DFT results

Crystal  Symmetry  Case  Method  Remark  Result  experiment
fluorite CaF₂  -  point defect As_{F}  HSE  the host's gap may be too narrow  (3+/4+) transition level above the valence band 3.56 eV; (3+/4+) transition level below the conduction band 5.89 eV; (2+/3+) triple donor level above the valence band 3.82 eV; (2+/3+) triple donor level below the conduction band 5.62 eV; (-/0) acceptor level above the valence band 6.20 eV; (-/0) acceptor level below the conduction band 3.25 eV  -
c-BP  -  point defect Ni_{B}  HSE  less sure for a partly filled d or f shell; a charge may not be stable; this method missed its lab check  (2-/-) double acceptor level above the valence band 1.84 eV; (2-/-) double acceptor level below the conduction band 0.12 eV  -
hexagonal La₂O₃  #164  point defect Niᵢ  DD-RSH-CAM  a lower state may be missing; less sure for a partly filled d or f shell; r2SCAN misplaces the host's 4f levels; a charge may not be stable; the host's gap may be too wide; this method missed its lab check  (2-/-) double acceptor level above the valence band 6.13 eV; (2-/-) double acceptor level below the conduction band 0.15 eV  -
α-Al₂O₃  -  point defect W_{Al}  r²SCAN with HSE06 band edges  spin-orbit coupling matters here, and is left out; less sure for a partly filled d or f shell; the host's gap may be too narrow  (2-/-) double acceptor level above the valence band 7.78 eV; (2-/-) double acceptor level below the conduction band 0.33 eV  -
O_S in free-standing puckered monolayer GeS  -  -  rev-vdW-DF2  an unsure charge correction; such values missed their lab check  (2-/-) double acceptor level above the valence band 2.03 eV; (2-/-) double acceptor level below the conduction band -0.37 eV; ε(-1/-2) − E_vac -3.13 eV  -
α-quartz SiO₂  #154  point defect Pt_{Si}  DD-RSH-CAM  spin-orbit coupling matters here, and is left out; less sure for a partly filled d or f shell; the carriers may be the host's own; a charge may not be stable; the host's gap may be too wide  (+/2+) double donor level above the valence band 1.01 eV; (+/2+) double donor level below the conduction band 9.91 eV  -
V_Mo with a neighbouring H adatom in free-standing 1L 2H-MoS₂  -  -  HSE  such values missed their lab check  (0/+) donor level above the valence band 0.22 eV; (0/+) donor level below the conduction band 2.00 eV; ε(+1/0) − E_vac -6.16 eV; (-/0) acceptor level above the valence band 1.30 eV; (-/0) acceptor level below the conduction band 0.92 eV; ε(0/-1) − E_vac -5.07 eV  -
a-In-Ga-Zn-O (In:Ga:Zn = 10:1:1) containing an O_i defect  -  site hosting a peroxo group at defect charge 0, one O having In neighbors at 2.29 and 2.37 Å, its partner Zn at 2.07 Å and In at 2.18 and 2.30 Å  HSE  a learned potential made the glass; not checked against measurements, and a related check on crystals missed; one site in one model  (2-/0) transition level above the valence band 1.43 eV  -
substrate-free 1L 2H-MoSe₂ containing an intralayer Se interstitial  -  -  dielectric-dependent range-separated hybrid r²SCAN  the same atoms are lower as another defect; such values missed their lab check  (+/2+) double donor level above the valence band 0.18 eV; (+/2+) double donor level below the conduction band 2.25 eV; ε(+2/+1) − E_vac -5.80 eV; (0/+) donor level above the valence band 0.93 eV; (0/+) donor level below the conduction band 1.50 eV; ε(+1/0) − E_vac -5.05 eV  -
c-Si  -  point defect Tiᵢ, overall spin moment 3 μB when the defect charge is +1, 2 μB when it is 0  HISS  this level is far from its measurements; this method missed its lab check  (0/+) donor level above the valence band 1.40 eV; (0/+) donor level below the conduction band 0.02 eV  Si (Fd-3m): defect level above the valence band = 0.89 eV (for Ti, donor (0/+), interstitial), defect level below the conduction band = 0.28 eV (for Ti, donor 0/+, interstitial)
beta-MoSi2  P6222  interstitial Cl  HSE  an unsure finite-size correction; a lower state may be missing; this method missed its lab check  (-/+) transition level above the valence band 0.30 eV; (-/+) transition level below the conduction band 0.24 eV  -
HfSiO₄  #141  point defect S_{O}  r²SCAN with HSE06 band edges  an unsure finite-size correction; the host's gap may be too narrow  (2+/4+) transition level above the valence band 1.25 eV; (2+/4+) transition level below the conduction band 6.00 eV  -
interstitial O in amorphous InGaZnO₄ (cooling rate of 270 × 10¹² K/s)  -  at a site where it rests at charge 0 as a peroxide ion, with O bonded to In at 2.17 Å, In at 2.23 Å, In at 2.24 Å, and O bonded to Ga at 1.90 Å, In at 2.25 Å  HSE  a learned potential made the glass; not checked against measurements, and a related check on crystals missed; one site in one model  (2-/0) transition level above the valence band 1.33 eV  -
monoclinic ZrO2  P21/c  Cl on O's site, in its lowest form at each charge  HSE  not checked against measurements  (0/+) donor level above the valence band 4.88 eV; pressure dependence of the (+1/0) level above EV, d(ET − EV)/dP 10 meV/GPa; d(EC − ET)/dp, +1/0 level -14 meV/GPa  -
O₂_S in free-standing monolayer 1T-HfS₂  -  -  r²SCAN+rVV10  such values missed their lab check  (2-/0) transition level above the valence band 1.14 eV; (2-/0) transition level below the conduction band 0.48 eV; ε(0/-2) − E_vac -5.57 eV  -
H adatom on a freestanding 1T-phase HfSe₂ monolayer  -  -  HSE  depends on the cell's size; the same atoms are lower as another defect; one charge is never the lowest in HSE06 (negative U); such values missed their lab check  (-/0) acceptor level above the valence band 1.07 eV; (-/0) acceptor level below the conduction band 0.30 eV; ε(0/-1) − E_vac -5.07 eV  -
B3 AlSb  -  point defect Moᵢ  DD-RSH-CAM  a lower state may be missing; spin-orbit coupling matters here, and is left out; less sure for a partly filled d or f shell; this method missed its lab check  (0/+) donor level above the valence band 0.59 eV; (0/+) donor level below the conduction band 1.20 eV  -
Ti adatom on a freestanding 2H-MoTe₂ monolayer  -  -  rev-vdW-DF2  the same atoms are lower as another defect; such values missed their lab check  (-/0) acceptor level above the valence band 1.24 eV; (-/0) acceptor level below the conduction band -0.13 eV; ε(0/-1) − E_vac -3.84 eV  -
a vacancy of Se beside a vacancy of Se in the same plane in free-standing monolayer 1T-PtSe2  -  -  r²SCAN+rVV10  such values missed their lab check  (2-/-) double acceptor level above the valence band 2.17 eV; (2-/-) double acceptor level below the conduction band -0.60 eV; ε(-1/-2) − E_vac -3.78 eV  -
HfZrO4  P21  Ge on Zr's site, an ordered alloy  DD-RSH-CAM  the carriers may be the host's own; a charge may not be stable  (0/2+) transition level above the valence band 1.67 eV; (0/2+) transition level below the conduction band 5.08 eV  -
single Mo interstitial in H-free a-SiOC containing 9% C  -  energetically preferred site of each cell, arithmetic mean over cells  r²SCAN+rVV10 on r²SCAN geometries  not checked against measurements; the glass is a bond-switching model  (+/2+) double donor level above the valence band 1.56 eV; (0/+) donor level above the valence band 2.26 eV  -
Dy₂O₃  #206  point defect Wᵢ  r²SCAN with HSE06 band edges  a lower state may be missing; spin-orbit coupling matters here, and is left out; less sure for a partly filled d or f shell; an unsure finite-size correction; a charge may not be stable; the host's gap may be too narrow  (4+/5+) transition level above the valence band 1.85 eV; (4+/5+) transition level below the conduction band 3.60 eV; (3+/4+) transition level above the valence band 1.91 eV; (3+/4+) transition level below the conduction band 3.54 eV; (2+/3+) triple donor level above the valence band 3.13 eV; (2+/3+) triple donor level below the conduction band 2.32 eV  -
an extra Bi atom in organosilicate glass (SiCOH) with one methyl group to each Si  -  mean over cells' lowest sites  r²SCAN+rVV10 on r²SCAN geometries  not checked against measurements; the glass is a bond-switching model  (+/2+) double donor level above the valence band 0.54 eV; (0/+) donor level above the valence band 2.26 eV; (-/0) acceptor level above the valence band 4.56 eV  -
α-quartz GeO2  P3121  interstitial W  r²SCAN with HSE06 band edges  a lower state may be missing; spin-orbit coupling matters here, and is left out; less sure for a partly filled d or f shell; an unsure finite-size correction; the host's gap may be too narrow  (2+/4+) transition level above the valence band 2.14 eV; (2+/4+) transition level below the conduction band 3.34 eV  -
ScAl7N8  Cm  B on N's site, an ordered alloy, on the 2a site with 4 Al neighbours at a mean 1.94 Å  G0W0@r²SCAN + r²SCAN relaxation energies  an unsure finite-size correction; the host's gap may be too narrow; not converged with the cell's size; not checked against measurements  (3+/4+) transition level above the valence band 1.65 eV  -
wurtzite AlN  -  point defect Zr_{Al}, most favourable atomic arrangement for each defect charge  DD-r²SCAN  not checked against measurements  (0/+) donor level above the valence band 5.12 eV; pressure dependence of the (+1/0) level above EV, d(ET − EV)/dP 8 meV/GPa; d(EC − ET)/dp, +1/0 level 36 meV/GPa  -
monoclinic HfO₂  #14  point defect Si_{O}, 4e site, 3 Hf + 1 O neighbors, mean distance 2.19 Å  HSE  the host's gap may be too narrow  (2+/4+) transition level above the valence band 3.35 eV; (2+/4+) transition level below the conduction band 2.34 eV; (0/2+) transition level above the valence band 4.30 eV; (0/2+) transition level below the conduction band 1.38 eV; (2-/0) transition level above the valence band 4.76 eV; (2-/0) transition level below the conduction band 0.92 eV  -
S on Se's site in free-standing monolayer 1T-ZrSe2  -  -  dielectric-dependent range-separated hybrid r²SCAN  the defect holds the carrier little better than the perfect sheet does; such values missed their lab check  (0/2+) transition level above the valence band -0.26 eV; (0/2+) transition level below the conduction band 2.08 eV; ε(+2/0) − E_vac -6.75 eV  -
O adatom on a freestanding 1T-phase SnS₂ monolayer  -  -  r²SCAN+rVV10  the same atoms are lower as another defect; one charge is never the lowest in HSE06 (negative U); such values missed their lab check  (+/2+) double donor level above the valence band -0.07 eV; (+/2+) double donor level below the conduction band 2.02 eV; ε(+2/+1) − E_vac -7.18 eV; (0/+) donor level above the valence band 0.02 eV; (0/+) donor level below the conduction band 1.93 eV; ε(+1/0) − E_vac -7.09 eV  -
a-In-Ga-Zn-O (In:Ga:Zn = 1:4:1) containing an O_i defect  -  at a site where it rests at charge 0 as a peroxide ion, with O bonded to Ga at 1.84 Å, Zn at 2.04 Å, and O bonded to In at 2.22 Å, Ga at 2.28 Å  HSE06 (relaxed in HSE06)  a learned potential made the glass; not checked against measurements, and a related check on crystals missed; one site in one model; includes a lasting rearrangement of the glass  (2-/0) transition level above the valence band 1.22 eV  -
beta-Si₃N₄  -  V_{N}–V_{Si}, most favourable atomic arrangement for each defect charge  r²SCAN  not checked against measurements  (3-/-) transition level above the valence band 1.66 eV; pressure dependence of the (-1/-3) level above EV, d(ET − EV)/dP 20 meV/GPa; d(EC − ET)/dp, -1/-3 level -5 meV/GPa  -
In on Sn's site in free-standing monolayer SnSe (puckered)  -  -  r²SCAN+rVV10 + SOC  such values missed their lab check  (-/+) transition level above the valence band 0.49 eV; (-/+) transition level below the conduction band 0.81 eV; ε(+1/-1) − E_vac -4.15 eV  -